Simulation summary

With DFT-r2SCAN, we obtain for cubic Bi2Ge2O7 (No. 227) a hole eff. mass (directional harmonic avg.) of 2.688 m_e.
Calculations on rhombohedral C3H12BN (No. 160) (at 3 GPa) with SCAN+rVV10 yield a hole eff. mass (directional harmonic avg.) of 2.395 m_e.
With DFT-r2SCAN, we obtain for monoclinic BaSiS3 (No. 12) a hole eff. mass (directional harmonic avg.) of 2.180 m_e.
Calculations on trigonal SnZnSSe (No. 156) with rev-vdW-DF2 yield a hole eff. mass (directional harmonic avg.) of 0.369 m_e.
With MS2, we obtain for ScAlBr6 (Fm-3m) (on the lattice of ScGaBr6) (remark: doubtful) a hole eff. mass (directional harmonic avg.) of 1.104 m_e.
With HSE06+D3(BJ), we obtain for monoclinic C2H6Cd (No. 14) (remark: doubtful) a hole eff. mass (directional harmonic avg.) of 1.787 m_e.
With DFT-r2SCAN, we obtain for tetragonal BeHg2ZnTe4 (beryllium mercury zinc telluride) (No. 115) a hole eff. mass (directional harmonic avg.) of 0.147 m_e, an isotropic shear modulus μ (Hill approximation) of 20.21 GPa, a modulus of elasticity (Hill average) of 53.00 GPa, an elastic constant C11 of 77.26 GPa and an elastic constant C12 of 23.40 GPa.
With DFT-r2SCAN, we obtain for LaAlP2O6 (R-3m) (remark: doubtful) a hole eff. mass (directional harmonic avg.) of 1.998 m_e.
With DFT-r2SCAN, we obtain for monoclinic BaTa2Se2S4 (No. 8) (at 1 GPa) a hole eff. mass (directional harmonic avg.) of 0.515 m_e.
Calculations on Cd2ZnS2Se (P3m1) with DFT (LDA) yield a hole eff. mass (directional harmonic avg.) of 0.265 m_e.
Calculations on C7H5Br2NO2 (P-1) (-3% uniaxial strain along [001]) with optB88-vdW yield a hole eff. mass (directional harmonic avg.) of 2.954 m_e.
Calculations on orthorhombic YCrO3 (yttrium chromium oxide) (No. 62) (+1.6% uniaxial strain along [100], other dimensions held) with DFT-PBEsol (remark: not the ground state) yield a hole eff. mass (directional harmonic avg.) of 2.252 m_e, a largest local magnetic moment (spin contribution) of 2.736 μB, a total energy per atom referenced to zero strain of 2.621 meV atom⁻¹ and a tension-positive uniaxial stress of 5.298 GPa. In the lab, unstrained YCrO3 (orthorhombic perovskite, Pnma) shows an ordered moment of 3 μB (for Cr, neutron diffraction).
Calculations on C2H12Ga2N2 (P21/c) (at 0.5 GPa) with r²SCAN+D3(BJ) (remark: doubtful) yield a hole eff. mass (directional harmonic avg.) of 2.133 m_e.
With DFT (LDA), we obtain for orthorhombic HgZn4S3Se2 (No. 44) a hole eff. mass (directional harmonic avg.) of 0.245 m_e.
With DFT-r2SCAN, we obtain for tetragonal PbCdF4 (lead cadmium fluoride) (No. 123) (at 20 GPa) a hole eff. mass (directional harmonic avg.) of 2.088 m_e.
Calculations on LaYAl2O6 (Imm2) (at 3 GPa) with DFT-r2SCAN (remark: doubtful) yield a hole eff. mass (directional harmonic avg.) of 1.061 m_e.